Calculated properties

DFT (r2SCAN) predicts that MgSeO4 (I-4) (+1.5% biaxial strain in the (001) plane, other dimensions held) has an ε(0) of 4.
DFT (PBEsol) predicts that Sc4In3N7 (R3m) (-3% uniaxial strain along [0001]) has an ε(0) of 41.